pristine (111) facet of Cu, ordered monolayer of the phosphonic acid C8H19O3P (R-PO(OH)2 → RPO3H* + ½ H2, R = octyl), coverage 5.21 molecules nm⁻², 2 per surface cell by rev-vdW-DF2 (remark: this kind of calculation missed its lab check) → film thickness from the topmost atom of the uncoated substrate to the topmost atom of the monolayer, ignoring hydrogen 12.4 angstrom
pristine (0001) facet of Ru, ordered monolayer of the sulfonic acid C12H26O3S (R-SO3H → RSO3* + ½ H2, R = dodecyl), coverage 3.17 molecules nm⁻², 1 per surface cell by rev-vdW-DF2 (remark: this kind of calculation missed its lab check) → film thickness from the topmost atom of the uncoated substrate to the topmost atom of the monolayer, ignoring hydrogen 11.8 angstrom